DFT results

According to PBEsol, AgLiSn2Br6 (No. 146) has a second-order elastic constant C13 of 17.45 GPa, a second-order elastic constant C33 of 26.80 GPa, a second-order elastic constant C44 of 5.55 GPa, a VRH Poisson's ratio of 0.410, a vL (polycrystal) of 2.389 km/s and a polycrystalline shear wave velocity of 0.932 km/s. According to LDA, SnGe4Si (No. 44) (under 4.5 GPa) (remark: without LO-TO splitting) has a maximum zone-center phonon frequency (no LO-TO splitting) of 403 1/cm. According to PET-OMAD-S (machine-learned potential), ZnGa2Se3Te (No. 1) has a Voigt–Reuss–Hill shear modulus of 24.68 GPa, an aggregate Young's modulus Y (VRH) of 61.01 GPa, a frequency of the highest optical mode at Γ in the computed cell of 240.9 1/cm, a VRH Poisson's ratio of 0.236, a vL (polycrystal) of 3.641 km/s and a polycrystalline shear wave velocity of 2.140 km/s. At the HSE06 level, NbAu4 (No. 12) shows a formation energy of 0.01 eV/atom.